Computed values

Within HSE06+D3(BJ), HfZrSe2Te2 (space group P-3m1) (+0.5% biaxial strain in the (0001) plane) is found to have a calculated Eg of 0.26 eV.

beta-aluminium titanate (+2.4% biaxial strain parallel to (001)) was studied in HSE06, where its calculated Eg equals 4.59 eV.